{"compound": "Pt3Pd3Ge2", "space_group": "Pmmm", "method": "DFT-r2SCAN", "C_abs/V of a small sphere in water (400–700 nm) [μm²/μm³]": 7.9, "C_abs/V of a small sphere in water (700–1350 nm) [μm²/μm³]": 2.1}
{"compound": "Cu2MgBa", "space_group": "R-3m", "method": "DFT-r2SCAN", "C_abs/V of a small sphere in water (400–700 nm) [μm²/μm³]": 34, "C_abs/V of a small sphere in water (700–1350 nm) [μm²/μm³]": 6.4}